DFT results

| crystal | system | functional | remark | result |
|---|---|---|---|---|
| P_S in freestanding 1L MoS₂ (2H phase, biaxial strain ε = +2%) | - | dielectric-dependent range-separated hybrid r2SCAN | - | thermodynamically stable charge state with the Fermi level at mid-gap -1 e; q_max (stable charge states) 0.00 e; lowest stable charge state -1 e |
| bare Ge(100), with buckled dimers (p(2×2)) | band of the umbrella of CH3 bonded to N (4 modes per cell) at the reacting site after the step Hf(NEtMe)4 → Hf(NEtMe)3* + NEtMe*, 1.3 nm² cell | r2SCAN+rVV10 | not checked against measurements; the product may have lower forms | IR intensity per cell with the field normal to the surface 5.4 km/mol |
| Ru interstitial in hydrogenated amorphous silicon carbonitride (a-SiCN:H, 21 at.% H) | mean over cells' lowest sites | PBEsol on r2SCAN geometries | not checked against measurements; the glass is a bond-switching model; charge or spin leaves the guest in some cells; the guest binds to a flaw of the glass in some cells; this method may prefer other sites; inside a band | (3+/2+) level relative to the valence band maximum -1.13 eV |
| formation of CrO(NH₂)(OH)Cl₂ from CrO₂Cl₂ and NH₃ via gas-phase addition | - | ωB97M-V//ωB97X-D3(BJ) | not checked against measurements; spin-contaminated; hybrids probably favor this open-shell state too much | enthalpy of reaction at 298 K 22.4 kJ mol⁻¹; Gibbs free energy of reaction at 100 °C and 1 bar 70.7 kJ mol⁻¹; Gibbs free energy of reaction at 200 °C and 1 bar 83.4 kJ mol⁻¹; Gibbs free energy of reaction at 300 °C and 1 bar 95.8 kJ mol⁻¹; Gibbs free energy of reaction at 400 °C and 1 bar 107.8 kJ mol⁻¹ |